DFT results

CaAgCsH4 [I4mm] by PBEsol+D3(BJ) -> volume 18 Å³ per atom
ordered W0.75Mo0.25S0.5Se1.5 [P3m1], +1.5% biaxial strain parallel to (0001) by HSE06+D3(BJ) -> volume 19 Å³ per atom